Computed values

At the DFT (PBEsol) level, Ge1 Ru4 Si3 [R3] shows a formation energy of -0.60 eV per atom.

According to WC, F6 Fe2 Pb1 [P-31m] has a density of states within about 0.2 eV of the Fermi level of 0.919 states/eV per atom, a spin polarisation near the Fermi level of -100 % and a largest spin moment on one atom of 3.662 μB.